First-principles data

* the aqueous reaction HCl + ZrF3(OSi(OH)3) → Si(OH)4 + ZrF3Cl, undissociated molecules at 1 mol/L in pure water, no explicit solvent: LC-ωPBE-D3(BJ)/SMD//B3LYP-D4 (remark: checked against only a few measurements) ΔG at 25 °C -5.7 kJ/mol
* reaction Mo(CH2CHCH2)Cp(CO)2* + O* → Mo(CH2CHCH2)Cp(CO)* + CO2* on Mo(110) precovered with 9.1 O per nm², supercell area of 1.75 nm²: r²SCAN+rVV10//rev-vdW-DF2 (remark: the same calculation in rev-vdW-DF2 missed its lab check on clean surfaces' barriers; the barrier may be too high, as the path starts above the reactants' lowest state; a lower path, on which other bonds change too, may exist; no saddle, and the path may rise further) energy barrier of the proposed pathway from the isolated adsorbed reactants 1.93 eV
* amorphous In-Zn mixed oxide with a molar In-to-Zn ratio of 5:1, O atom (bonded to 3 In and 1 Zn; 2.69 Å from the defect) at an O vacancy holding one H (charge +1; as H on metal; the missing O was bonded to 4 In; nearest metals In at 2.0 Å, In at 2.4 Å, In at 2.4 Å, In at 2.9 Å and In at 3.4 Å): r²SCAN (remark: such values missed their lab check; a learned potential made the glass; the sign means little, as η is near 1) nuclear quadrupole coupling constant C_Q of ¹⁷O -2.61 MHz, EFG asymmetry parameter η 0.98
* amorphous In-Ga oxide (In:Ga = 2:1), O atom (bonded to 3 In and 1 Ga; 2.58 Å from the defect) at an O vacancy holding one H (charge +1; as H on metal; the missing O was bonded to 2 In and 1 Ga; nearest metals Ga at 1.9 Å, In at 2.1 Å, In at 2.4 Å, Ga at 3.0 Å and In at 3.1 Å): HSE06 on r²SCAN geometries (remark: such values missed their lab check; a learned potential made the glass) nuclear quadrupole coupling constant C_Q of ¹⁷O 1.81 MHz
* pristine (0001) facet of β-phase Si3N4, C atom (in C2F3; bonded to 2 F and C, and to Si of the surface) of reacted hexafluorobutadiene (split into C2F3 (on N and Si), C2F2 (on N and Si) and F (on Si)), adsorbed at a surface density of 0.67 × 10¹⁴ per cm²: HSE06 ΔSCF on r²SCAN+rVV10 geometries (remark: not checked against measurements; the surface is metastable, as it has a lower form; other products may be lower; less sure, as electrons probably drifted into a level that the hole pulls down) C 1s core-level shift (CLS) from the line of C with bonds to 2 F and to C in gas-phase C4F6 -1.43 eV
* zinc(II) oxide, rhodium at the zinc position, charge 0, spin 3/2, about C3v symmetry, nucleus: O with 4 Zn at 1.97 to 1.99 Å, 3.21 Å from the atom with the most spin: r²SCAN on HSE06 geometries (remark: in a test radical the isotropic part was over 25% off the all-electron value) isotropic ¹⁷O hyperfine constant A_iso -2.11 MHz, ¹⁷O dipolar hyperfine coupling T (A∥ = a_iso + 2T) -0.59 MHz
* a Si dangling bond (backed by two O and one Si) near the interface of SiO2 on Si(111), 1.4 Å into the amorphous SiO2 from interface 1, total charge 0, reaction: Si• + HCl → Si-Cl + H: RPBE (remark: one path at one site in one model; the released atom ends up bonded, not free; the start was held apart, and is no minimum; the path dips below its start; not checked against measurements) initial-state energy relative to the isolated neutral dangling bond and gas-phase HCl 1.00 eV
* polar Pca2₁ phase of ZrO2 with 6.25 cat.% Er and compensating vacancies on 1.56% of O sites, Zr30Er2O63 SQS supercell, one configuration, matched to the polar phase's (111) plane at -2% biaxial strain, own lowest-energy orientation: HSE06 on r²SCAN+rVV10 geometries (remark: not checked against measurements; 4f levels left out) calculated band gap (counting any defect levels) 4.8 eV
* V_O defect in the vicinity of the interface between HfO2/SiO2 and Si0.75Ge0.25(001) coherently strained to Si, 2.6 Å into the amorphous SiO2 from interface 1, the upper (001) face of Si0.75Ge0.25 against SiO2, total charge 0, reaction: among the atoms of Si-Si + a free H atom, a step that breaks Si-H and forms Si-Si and Si-H: r²SCAN+rVV10 (remark: one path at one site in one model; the start was held apart, and is no minimum; not checked against measurements) ΔE_rxn -2.07 eV
* amorphous 2:3:1 indium-gallium-zinc oxide, Ga atom (bonded to 5 O; 2.76 Å from the defect) at an O vacancy holding two H (charge +2; as one H on metal and a hydroxyl; the missing O was bonded to 1 In and 2 Ga; nearest metals Ga at 1.9 Å, In at 1.9 Å, Ga at 3.1 Å, Ga at 3.2 Å and Ga at 3.6 Å): r²SCAN (remark: such values missed their lab check; a learned potential made the glass; includes a lasting rearrangement of the glass) quadrupole interaction constant C_Q of the ⁷¹Ga nucleus -17.8 MHz, EFG asymmetry parameter η 0.43
* amorphous Ga-Zn mixed oxide with a molar Ga-to-Zn ratio of 1:1, H atom (neighbours Ga at 1.64 Å (which has 2 O), Zn at 1.72 Å (3 O); nearest O at 2.44 and 2.52 Å) at an O vacancy holding one H (charge -1; as H on metal; the missing O was bonded to 2 Ga and 1 Zn; nearest metals Ga at 1.2 Å, Ga at 1.8 Å, Zn at 2.1 Å, Ga at 3.4 Å and Ga at 3.7 Å): LAK on r²SCAN geometries (remark: such values missed their lab check, which had only other elements; a learned potential made the glass; metals trap two of the electrons) ²H C_Q 0.081 MHz, EFG asymmetry parameter η 0.27
* O interstitial near the interfaces of a Hf0.5Zr0.5O2/SiO2/Si(001) gate stack, 2.6 Å into the amorphous SiO2 from interface 4, the lower (001) face of Si against SiO2, bonded to 1 O + 1 Si at charge 0: r²SCAN (remark: one site in one model; shallow levels aren't counted) stable charge q for EV ≤ EF ≤ EC of Si 0.00 e
* the aqueous cleavage of the Si-N bond of Si(CH3)(OH)2-NHSiH3 (a cluster model of SiCN) by water (helped by NH3), 3 further explicit waters, etchant at 1 mol/L, associative path: LC-ωPBE-D3(BJ)/SMD//B3LYP-D4 (remark: this method missed its lab check; ωB97M-V's Si-N barriers are far below those from measured etch rates) ΔG‡(25 °C, largest rise from reactants or any earlier minimum) 77.5 kJ/mol, log10(k_Eyring/s⁻¹) per bond at 25 °C with 1 mol/L etchant -0.8
* H3PO4-assisted hydrolysis of the Si–N bond of SiH-NH at a corner of the Si4(NH)6 cage (silicon nitride cluster model, other corners H-terminated) in aqueous solution, 1 M etchant, 3 more waters treated explicitly, associative channel: LC-ωPBE-D3(BJ)/SMD//B3LYP-D4 (remark: this method missed its lab check; no saddle was found, so a constrained structure stands in for it) first transition-state free energy referenced to the reactants at infinite separation (silicon–oxygen bond formation, 25 °C) -0.3 kJ/mol
* aluminum nitride, sulfur at the nitrogen position, charge 0, spin 1/2, about Cs symmetry, nucleus: Al with 4 N at 1.86 to 1.90 Å, 4.99 Å from the atom with the most spin, mean of 2 alike: DD-PBE0 on HSE06 geometries (remark: the isotropic part lacks core polarization) a_iso(²⁷Al) 39.2 MHz, ²⁷Al anisotropic hyperfine constant b (A∥ = a + 2b) 1.49 MHz
* Pd_4 on clean ZrN(100), energetically best mounded or standing shape: r²SCAN+rVV10 (remark: the program warned about an electronic state) min. d(Pd–Pd), intracluster 2.58 Å, shortest interatomic distance to N in the surface 2.04 Å, total Bader charge of the cluster -1.43 e, Hirshfeld-partitioned net spin moment on the supported cluster 0.0 Bohr magnetons, adhesion energy of the cluster to the support, without cluster relaxation energy (positive = attractive) 8.77 eV
* MgZnSe2 (space group P-4m2), Al on Mg's site, an ordered alloy, with the pure elements as reservoirs: rev-vdW-DF2 with HSE06 band edges (remark: not checked against measurements) midgap formation energy 0.50 eV, thermodynamically stable charge state at EF = E_VBM + Eg/2 1 e
* rutile stannic oxide, aluminum at the tin position paired with aluminum at the tin position, ground-state structure at each charge state q: r²SCAN (remark: the pair may not be bound; not checked against measurements) relaxation volume in charge state -2 with the Fermi level at the valence band maximum -14.4 Å³, Ω_rel for q = -2 with EF at the conduction-band minimum -31.5 Å³, formation energy shift per percent of tensile biaxial (001) strain, q = -2, at EF = EV 146 meV/%, dE_f/dε (uniaxial stress ∥ [100], tensile ε > 0, q = -2, EF = E_VBM) 29 meV/%
* nickel disilicide (space group Fm-3m), fluorite structure, (111)[11-2] shear, other stress components relaxed: r²SCAN Cauchy shear stress at 21% shear strain 12.2 GPa, Cauchy shear stress at 23.8% shear strain 13.8 GPa, Cauchy shear stress at 24.5% shear strain 13.7 GPa, Cauchy shear stress at 25.4% shear strain 13.3 GPa, Cauchy shear stress at 26.2% shear strain 12.5 GPa, Cauchy shear stress at 28% shear strain 10.6 GPa
* SiO2(101) (α-cristobalite, 4.9 single silanols/nm²), band of the bend of CH bonded to two C and Ru (mixed with the skeletal bend at CH bonded to two C and Ru; the 6th highest in wavenumber of 6 such; 5 modes per cell) at the reacting site after the step O-H* + RuCpEt(CO)2 → O-Ru(C5H5)(CO)2* + C2H6, 1.6 nm² surface cell: rev-vdW-DF2 (remark: not checked against measurements; the product may have lower forms) out-of-plane IR intensity per cell 14 km/mol
* ordered PbZr0.5Ti0.5O3 (space group R3m), interstitial manganese atom: r²SCAN (remark: this charge state isn't settled) Bader charge of the Mn atom in charge state +7 1.65 e, Bader charge of the Mn atom in charge state +4 1.66 e, Bader charge of the Mn atom in charge state +3 1.59 e, Bader charge of the Mn atom in charge state +2 1.34 e, Bader charge of the Mn atom in charge state +1 1.18 e, Bader charge of the Mn atom in charge state 0 1.09 e
* N-on-O substitutional defect near the amorphous HfO2/amorphous SiO2 heterointerface, site in the amorphous HfO2 film, 1.3 Å off interface 1, CN = 3 (Hf): HSE (remark: one site in one model) total spin moment in charge state +1 0.00 Bohr magnetons, nearest-neighbour distance of the N atom (N–O), q = +1 1.393 Å, atomic charge of N in the intrinsic atomic orbital basis, charge state +1 -0.51 e
* elementary step SiH4* → SiH3* + H* on the Si-precovered (15.8 per nm²) Si-terminated PtSi(011) surface, axes b < a < c, supercell area of 1.58 nm²: r²SCAN+rVV10//rev-vdW-DF2 (remark: the same calculation in rev-vdW-DF2 missed its lab check on clean surfaces' barriers; the search may have missed a lower arrangement of the layer) transition-state energy relative to the adsorbed reactant 0.53 eV, transition-state energy relative to the gas-phase reactant 0.27 eV, ΔEa,app (covered − clean), with gas-phase reference states 0.21 eV
* hydroxylated cubic bixbyite In2O3(111) (3.4 bridging OH/nm²), C atom (in C2H5O; bonded to 3 H and C) of the adsorbed product of the step OH* + EtOH → OEt* + H2O, adsorbed at a surface density of 0.56 × 10¹⁴ per cm²: HSE06 ΔSCF on r²SCAN+rVV10 geometries (remark: not checked against measurements; the product may have lower forms) C 1s chemical shift relative to C bonded to 3 H and C in gas-phase EtOH -1.51 eV
* c-boron arsenide, titanium at the boron position, total magnetic moment 0 μB for q = +1 and 1 μB for q = 0, metastable configuration at q = +1: HSE mass-weighted atomic displacement between the relaxed +1 and 0 charge states 0.58 amu^½ Å, maximum atomic displacement between charge states +1 and 0 0.02 Å
* gas-phase formation of SiHCl2SCH3 and HCl from SiHCl3 and CH3SH by protonolysis: ωB97M-V//ωB97X-D3(BJ) (remark: this method missed its lab check on activation energies) ΔH‡(298 K) relative to separated reactants on the singlet surface 113.7 kJ/mol
* ZrO2 (Pca2₁) doped with Ti at 12.5% of the cation sublattice, Zr28Ti4O64 SQS supercell, one configuration, matched to the polar phase's (111) plane at +2% biaxial strain, own lowest-energy orientation: r²SCAN+rVV10 (remark: not checked against measurements; the polar phase is strongly distorted; the best-oriented polar phase is strongly distorted) energy relative to the polar o-phase (Pca2_1) film 0.0 meV per formula unit
* rock salt ZnS with Cd on 50% of the cation sites, stress-free, one quasi-random Zn24Cd24S48 cell: HSE06 on r²SCAN+rVV10 geometries (remark: not checked against measurements) valence band top measured from that of the wurtzite phase, using anion alignment 0.14 eV, ΔCBM vs. wurtzite, anion alignment -0.51 eV
* Hf(CH3OH)(MeCp)2(NH) adsorbed on Hf/N-terminated HfN(100): r²SCAN+rVV10//rev-vdW-DF2 (remark: the same calculation in rev-vdW-DF2 missed its lab check; a pose with a barely broken bond is lower; some starts fell apart, so it may be short-lived) formation energy w.r.t. Hf(s) + CH4(g) + H2O(g) + NH3(g) + H2(g) 10.06 eV
* pristine Ta(110), Si atom (in ClSi; bonded to Cl, and to 4 Ta of the surface) of reacted Si2Cl6 (split into ClSi (on Ta), 5 × Cl (on Ta) and Si (on Ta)), adsorbed at a surface density of 0.81 × 10¹⁴ per cm²: r²SCAN+rVV10 (remark: other products may be lower) length of the Si–Cl bond 2.07 Å, minimum Si–Ta bond distance to the substrate 2.49 Å, longest adsorbate–surface Si–Ta bond 2.84 Å, vertical position with respect to the top non-H surface atom prior to adsorption 1.8 Å
* single Cl-for-O substitution in an amorphous oxide with cation composition In:Ga:Zn = 2:1:1, in place of an O atom that was bonded to four In atoms at 2.10, 2.17, 2.19 and 2.38 Å: DD-PBE0 (remark: a learned potential made the glass; not checked against measurements; one site in one model; may include the glass's own relaxation) Fermi level, counted upwards from the conduction band minimum, at which the ion takes two electrons and parts into a neutral O vacancy and a distant ion (charge +1) 0.35 eV
* silicon, tellurium at a substitutional site paired with gallium at a substitutional site, charge 0, spin 1/2, about C3v symmetry, nucleus: Si with 4 Si at 2.36 Å, 4.48 Å from the atom with the most spin, mean of 3 alike, the higher in isotropic coupling's size of 2 such: DD-PBE0 on HSE06 geometries (remark: the cell is far too small for this state; sensitive to the k-mesh) net spin within the atom's Voronoi cell 0.003 electrons